Simulation summary

[r2SCAN+U+rVV10] monoclinic Mn2ZrF8·6H2O in C2/c, No. 15: rigidity modulus = 17 GPa, Young modulus = 46 GPa
[r²SCAN] trigonal Na2Mg(SO4)2 in P-3, No. 147: rigidity modulus = 25 GPa, Young modulus = 66 GPa
[r²SCAN] monoclinic MoRu2 in C2/m, No. 12: rigidity modulus = 147 GPa, Young modulus = 380 GPa
[r²SCAN] Zr4N3 in C2/m: rigidity modulus = 110.9 GPa, Young modulus = 283 GPa